First-principles data

According to HSE06, a Co-for-Si substitution in zinc blende GeSi (ordered alloy, lowest-energy configuration for each charge state) (remark: it may have changed its form; not checked against measurements) has a transition level above the valence band top at +1% strain under uniaxial stress along [110] in the most favourable orientation (0/-1) of 0.304 eV.
At the HSE06 level, a substitutional Mn dopant in diamond cubic silicon (lowest-energy configuration for each charge state) (remark: it may have changed its form) shows a transition level above the valence band top at +1% strain under uniaxial stress along [110] in the most favourable orientation (+1/0) of 0.191 eV.